Simulation summary

| formula | symmetry | theory | computed smallest valence-to-conduction band gap at the same k-point [eV] |
|---|---|---|---|
| AlSnTe3 | P-31m | HSE06 | 1.297 |